First-principles data

With r2SCAN + spin-orbit coupling, we obtain for MoCo2Zn in P4/mmm a magnetic anisotropy constant K of 0.71 MJ/m³ and a MAE of 0.11 meV per magnetic atom. Calculations on Ti4VPd in C2/m with r2SCAN + spin-orbit coupling yield a magnetic anisotropy constant K of 0.046 MJ/m³ and a MAE of 0.028 meV per magnetic atom. With r2SCAN + spin-orbit coupling, we obtain for RaFeIO6 in P312 a magnetic anisotropy constant K of 0.085 MJ/m³ and a MAE of 0.076 meV per magnetic atom. Calculations on Fe2CoSi in Pmmm with r2SCAN + spin-orbit coupling yield a magnetic anisotropy constant K of 0.0014 MJ/m³ and a MAE of 0.0001 meV per magnetic atom. With r2SCAN + spin-orbit coupling, we obtain for V6MnAl in Amm2 a magnetic anisotropy constant K of 0.058 MJ/m³ and a MAE of 0.0096 meV per magnetic atom. With r2SCAN + spin-orbit coupling, we obtain for TaV3Ru4 in R-3m a magnetic anisotropy constant K of -0.11 MJ/m³ and a MAE of -0.026 meV per magnetic atom. With r2SCAN + spin-orbit coupling, we obtain for NiPS in Pmn21 a magnetic anisotropy constant K of 0.0006 MJ/m³, a MAE of 0.0002 meV per magnetic atom and a net spin magnetization of 0.19 T. With r2SCAN + spin-orbit coupling, we obtain for LaY2Ni9 in R-3m a magnetic anisotropy constant K of -0.22 MJ/m³ and a MAE of -0.027 meV per magnetic atom. Calculations on K2Fe2O(C2O4)2Cl2·4H2O in Fdd2 with r2SCAN + spin-orbit coupling yield a magnetic anisotropy constant K of 0.028 MJ/m³ and a MAE of 0.033 meV per magnetic atom. Calculations on VCu2Au3 in P4/mmm with r2SCAN + spin-orbit coupling yield a magnetic anisotropy constant K of -0.36 MJ/m³ and a MAE of -0.21 meV per magnetic atom. Calculations on ScFeRh2 in P4/mmm with r2SCAN + spin-orbit coupling yield a magnetic anisotropy constant K of -0.62 MJ/m³ and a MAE of -0.23 meV per magnetic atom. With r2SCAN + spin-orbit coupling, we obtain for VCrPd6 in P4/mmm a magnetic anisotropy constant K of 0.10 MJ/m³ and a MAE of 0.038 meV per magnetic atom.